{"formula": "bare monoclinic HfO₂(1̄11) slab", "case": "one impact of a neutral 25 eV C atom, normal incidence, impact line 0.80 Å from an O atom 1.2 Å below the top and 1.59 Å from a Hf atom 1.2 Å below the top, slab at 0 K", "xc": "PBEsol on r²SCAN geometries", "remark": "not checked against measurements; one trajectory, not a mean", "lasting energy change (of the relaxed slab holding the C and whatever left it, at rest, over the untouched slab and the free projectile) [eV]": -4.06}
{"formula": "H-Si(100)(2×1) with one Si-H bond on each dimer atom", "case": "one impact of a neutral 25 eV Xe atom, incident along the surface normal, on a trajectory passing 1.92 Å from the Si atom 1.2 Å below the top and 0.14 Å from the Si atom 2.5 Å below the top, substrate at 0 K", "xc": "DFT (r2SCAN)", "remark": "not checked against measurements; not converged with the k-mesh; one trajectory, not a mean", "lasting energy change (of the relaxed slab holding the Xe and whatever left it, at rest, over the untouched slab and the free projectile) [eV]": 12.43}